{"compound": "a-InGaZnO4 at a low density of 5.24 g/cm³", "system": "O atom (bonded to 1 In, 1 Ga and 1 Zn at 1.77 to 2.09 Å), no defects, quench #2", "method": "r2SCAN", "remark": "such values missed their lab check; a learned potential made the glass", "C_Q(¹⁷O) [MHz]": 4.40, "electric field gradient asymmetry parameter": 0.68}